GeSi in P3m1, No. 156, -2% uniaxial strain along [0001] by HSE -> computed band gap 0.92 eV; vs experiment: Si0.5Ge0.5 (alloy, amorphous): optical gap 1.43 eV (film, hydrogenated a-Si,Ge:H, about 50 at.% Ge, magnetron sputtered, Tauc plot)
cubic BaO3Ti, +2.4% shear strain between [001] and [110] by mBJ -> computed smallest direct gap 2.656 eV; vs experiment: unstrained BaO3Ti (Pm-3m): band gap 3.41 eV (thermal gap from high-temperature equilibrium conductivity (above 600 C), conductivity minimum vs PO2)